Formula & Symmetry & System & Method & Remark & Surface energy [J/m²] \\
\hline
InGaS₃ & C2/m & (1 1 0) facet, 11.0 Å thick film & DFT (r2SCAN) & - & 0.69 \\
LaFe₂Si₂ & I4/mmm & (1 0 0) facet, 4.1 Å thick film & SevenNet-0 (machine-learned potential) & - & 1.41 \\
magnesium silicon phosphide (MgSiP₂) & Pna2₁ & (0 1 0) facet, 4.0 Å thick film & PET-OMAD-S (machine-learned potential) & - & 0.75 \\
ScAl₅N₆ & C2/m & (0 1 0) facet, 8.8 Å thick film & DFT (r2SCAN) & - & 3.67 \\
LaY & P6₃/mmc & (101̄0) facet, 9.6 Å thick film & DFT-PBEsol & doubtful: it includes the strain energy of another functional's geometry & 0.96 \\
LaSi₂NbO₈ & I4̄m2 & (1 0 0) facet, 6.9 Å thick film & DFT-PBE & - & 0.38 \\
ordered In₀.₅Al₀.₅P & Pmc2₁ & (0 1 0) facet, 13.8 Å thick film & DFT-PBEsol & - & 0.67 \\
K₂PtSi₂ & P3̄m1 & (112̄0) facet, 8.6 Å thick film & SCAN & doubtful: it includes the strain energy of another functional's geometry & 0.21 \\